| Formula | System | Theory | Remark | Result |
|---|---|---|---|---|
| fcc Rh(511) slab with a clean, flat surface | 1×1 surface unit cell | LAK + Boltzmann transport | the same calculation in r2SCAN missed its lab check | diffuseness 1 - p of electron scattering (share of drift momentum lost, 0 if specular) 0.790; added resistivity times thickness per surface of a thick film (averaged over current directions) 5.11 μΩ cm nm; added resistivity times thickness per surface of a thick film (current along [01-1]) 4.05 μΩ cm nm; added resistivity times thickness per surface of a thick film (current along [2-5-5]) 6.16 μΩ cm nm; diffuseness 1 - p of electron scattering (share of drift momentum lost, 0 if specular) (before relaxation) 0.760; added resistivity times thickness per surface of a thick film (if it were fully diffuse) 6.46 μΩ cm nm |
| Si-terminated fluorite CoSi2(100) roughened by a half-monolayer strip of its own atoms between two straight steps | step separation ~15.0 Å, 113 Å² surface supercell | LAK + Boltzmann transport | the same calculation in r2SCAN missed its lab check on pure metals; the bare face reconstructs in this cell | diffuseness 1 - p of electron scattering (share of drift momentum lost, 0 if specular) 0.456; added resistivity times thickness per surface of a thick film (averaged over current directions) 7.42 μΩ cm nm; added resistivity times thickness per surface of a thick film (current along [011], parallel to the steps) 3.53 μΩ cm nm; added resistivity times thickness per surface of a thick film (current along [01-1], across the steps) 11.25 μΩ cm nm |
| fcc Cu(110) with 8.3 H atoms per nm², deposited at random and annealed | mean of 2 samples, 108 Å² surface cell | PBEsol + Boltzmann transport | the same calculation in r2SCAN missed its lab check; the samples are probably one ordered structure | diffuseness 1 - p of electron scattering (share of drift momentum lost, 0 if specular) 0.983; added resistivity times thickness per surface of a thick film (averaged over current directions) 12.89 μΩ cm nm; added resistivity times thickness per surface of a thick film (current along [1-10]) 12.20 μΩ cm nm; added resistivity times thickness per surface of a thick film (current along [001]) 13.57 μΩ cm nm |
| fcc Ir(100) with 7.6 C atoms per nm², deposited at random and annealed | mean of 2 samples, 118 Å² surface cell | r2SCAN + Boltzmann transport | this method missed its lab check | diffuseness 1 - p of electron scattering (share of drift momentum lost, 0 if specular) 0.687; added resistivity times thickness per surface of a thick film 5.09 μΩ cm nm |
| Al-terminated (100) surface of CsCl-type NiAl with one N adatom per supercell | in-plane cell area 131 Å² | PBEsol + Boltzmann transport | the same calculation in r2SCAN missed its lab check on pure metals | diffuseness 1 - p of electron scattering (share of drift momentum lost, 0 if specular) 0.384; added resistivity times thickness per surface of a thick film 4.40 μΩ cm nm; diffuse-scattering cross-section per defect 47.3 Å²; rise in resistivity times thickness over the clean surface's, scaled to one defect per nm² 5.42 μΩ cm nm |
| body-centred cubic tungsten (110) surface carrying one oxygen adatom per surface cell | in-plane cell area 114 Å² | PBEsol + Boltzmann transport | the same calculation in r2SCAN missed its lab check | diffuseness 1 - p of electron scattering (share of drift momentum lost, 0 if specular) 0.254; added resistivity times thickness per surface of a thick film (averaged over current directions) 3.41 μΩ cm nm; added resistivity times thickness per surface of a thick film (current along [001]) 3.76 μΩ cm nm; added resistivity times thickness per surface of a thick film (current along [1-10]) 3.07 μΩ cm nm; diffuse-scattering cross-section per defect 22.1 Å²; rise in resistivity times thickness over the clean surface's, scaled to one defect per nm² 2.97 μΩ cm nm |
| bcc Mo(110) roughened by 0.5 monolayer of its own atoms on random lattice sites | mean of 2 samples, 112 Å² surface cell | PBEsol + Boltzmann transport | the same calculation in r2SCAN missed its lab check | diffuseness 1 - p of electron scattering (share of drift momentum lost, 0 if specular) 0.789; added resistivity times thickness per surface of a thick film (averaged over current directions) 8.09 μΩ cm nm; added resistivity times thickness per surface of a thick film (current along [001]) 9.49 μΩ cm nm; added resistivity times thickness per surface of a thick film (current along [1-10]) 6.67 μΩ cm nm |
| atomically smooth, adsorbate-free Pd-terminated Pd2Si(11-20) with the Fe2P structure | (Pd) subsurface layer 0.44 Å below the top layer as cut, p(1×1) cell | LAK + Boltzmann transport | the same calculation in r2SCAN missed its lab check on pure metals | diffuseness 1 - p of electron scattering (share of drift momentum lost, 0 if specular) 0.198; added resistivity times thickness per surface of a thick film (averaged over current directions) 6.40 μΩ cm nm; added resistivity times thickness per surface of a thick film (current along [0001]) 4.37 μΩ cm nm; added resistivity times thickness per surface of a thick film (current along [1-100]) 8.41 μΩ cm nm; diffuseness 1 - p of electron scattering (share of drift momentum lost, 0 if specular) (before relaxation) 0.232; added resistivity times thickness per surface of a thick film (if it were fully diffuse) 32.34 μΩ cm nm |